Computed values

cubic copper nitride, -1.2% uniaxial deformation along [001] by PET-MAD-S 1.6 (machine-learned potential) → lowest q = 0 optical phonon frequency ν<sub>opt</sub> (minus sign if imaginary) 76.89 cm⁻¹
GeSnSe4 in Imma by MACE-MPA-0 (machine-learned potential) → lowest q = 0 optical phonon frequency ν<sub>opt</sub> (minus sign if imaginary) 47.24 cm⁻¹
Mg2 O3 Zn1 in Pmmm, no. 47, pressure: 3 GPa by PBEsol → lowest q = 0 optical phonon frequency ν<sub>opt</sub> (minus sign if imaginary) 127.0 cm⁻¹, one-third of the trace of the high-frequency dielectric tensor 3.800, polarization-averaged long-wavelength refractive index 1.949
L10 PtZn in P4/mmm, no. 123, (001) plane strained biaxially by +1% by SevenNet-l3i5 (machine-learned potential) → lowest q = 0 optical phonon frequency ν<sub>opt</sub> (minus sign if imaginary) 135.2 cm⁻¹
CuRhAl in P3m1 by MACE-MPA-0 (machine-learned potential) → lowest q = 0 optical phonon frequency ν<sub>opt</sub> (minus sign if imaginary) 90.57 cm⁻¹
Ge1 Ni4 Si3 in Pm, no. 6 by GFN1-xTB (tight binding) (remark: doubtful: it relaxed to a cell whose proportions differ from the given one's by over 8%) → lowest q = 0 optical phonon frequency ν<sub>opt</sub> (minus sign if imaginary) 77.35 cm⁻¹
InCu7O4 in P2/m by MACE-MPA-0 (machine-learned potential) → lowest q = 0 optical phonon frequency ν<sub>opt</sub> (minus sign if imaginary) 44.80 cm⁻¹
TaVN2 in P-6m2, +1% biaxial strain in the (0001) plane by PET-OMAD-S (machine-learned potential) → lowest q = 0 optical phonon frequency ν<sub>opt</sub> (minus sign if imaginary) 210.8 cm⁻¹
Hg1 S4 Zn3 in P-4m2, no. 115, (001) plane strained biaxially by -2.4% by PBEsol → lowest q = 0 optical phonon frequency ν<sub>opt</sub> (minus sign if imaginary) 28.94 cm⁻¹
Cu2 Se1 Te1 in P-6m2, no. 187 by PBE → lowest q = 0 optical phonon frequency ν<sub>opt</sub> (minus sign if imaginary) 78.77 cm⁻¹
WNbO4 in Cmmm, +1.5% biaxial strain in the (001) plane by PET-MAD-S 1.6 (machine-learned potential) → lowest q = 0 optical phonon frequency ν<sub>opt</sub> (minus sign if imaginary) 143.2 cm⁻¹
Cd1 Hg1 Te2 in P3m1, no. 156 by PBE → lowest q = 0 optical phonon frequency ν<sub>opt</sub> (minus sign if imaginary) 23.21 cm⁻¹